{"formula": "gaseous WCl2Br⁺", "case": "triplet, cation of: bromodichlorotungsten", "xc": "ωB97X-D3(BJ)", "remark": "a ground state's spin is unsure", "harmonic wavenumber of normal mode 1 of 6 in order of increasing frequency [cm-1]": 48, "harmonic wavenumber of normal mode 2 of 6 in order of increasing frequency [cm-1]": 59, "harmonic wavenumber of normal mode 3 of 6 in order of increasing frequency [cm-1]": 108, "harmonic wavenumber of normal mode 4 of 6 in order of increasing frequency [cm-1]": 331, "harmonic wavenumber of normal mode 5 of 6 in order of increasing frequency [cm-1]": 470, "harmonic wavenumber of normal mode 6 of 6 in order of increasing frequency [cm-1]": 477}
{"formula": "underdense amorphous InGaZnO4 of density 5.24 g/cm³", "case": "O atom (bonded to 1 In and 2 Ga; 2.87 Å from the defect) at an O vacancy holding two H (charge +2; as one H on metal and a hydroxyl; the missing O was bonded to 2 Ga and 1 Zn; nearest metals Ga at 1.9 Å, Ga at 1.9 Å, Zn at 2.6 Å, In at 3.6 Å and Ga at 3.8 Å)", "xc": "r2SCAN meta-GGA", "remark": "such values missed their lab check; a learned potential made the glass; the sign means little, as η is near 1", "¹⁷O quadrupolar coupling constant C_Q [MHz]": -3.97, "EFG asymmetry parameter η": 0.93}